formula  case  functional  remark  result
gaseous IrF3(NH2)  name: amidotrifluoroiridium  B2GP-PLYP-D3(BJ)//ωB97X-D3(BJ)  not checked against measurements; a ground state's spin is unsure  adiabatic ionization energy 10.44 eV
gaseous ZrClBr2  name: dibromochlorozirconium  B2GP-PLYP-D3(BJ)//ωB97X-D3(BJ)  not checked against measurements  adiabatic ionization energy 7.67 eV; vertical electron affinity 1.30 eV
gaseous Al(NiPr2)  name: (diisopropylamido)aluminium  ωB97M-V//ωB97X-D3(BJ)  not checked against measurements  adiabatic ionization energy 7.47 eV
gaseous ReO3Me  name: methyltrioxorhenium  CCSD(T)//ωB97X-D3(BJ)  not checked against measurements  adiabatic ionization energy (the cation is rearranged) 10.32 eV; vertical electron affinity 0.79 eV; adiabatic electron affinity 1.29 eV; anion vertical detachment energy 1.57 eV
gaseous CCl2CH  -  ωB97M-V//ωB97X-D3(BJ)  not checked against measurements  adiabatic ionization energy (the cation is rearranged) 8.32 eV
gaseous MnCp(OH)  name: (cyclopentadienyl)(hydroxo)manganese  B2GP-PLYP-D3(BJ)//ωB97X-D3(BJ)  not checked against measurements; spin-contaminated  adiabatic ionization energy 7.98 eV; adiabatic electron affinity 0.21 eV; anion vertical detachment energy 0.46 eV
gaseous SF5Br  name: bromopentafluorosulfur  ωB97M-V//ωB97X-D3(BJ)  -  adiabatic ionization energy 10.97 eV
gaseous SiHFI  name: fluoroiodosilyl radical  B2GP-PLYP-D3(BJ)//ωB97X-D3(BJ)  -  adiabatic ionization energy 7.68 eV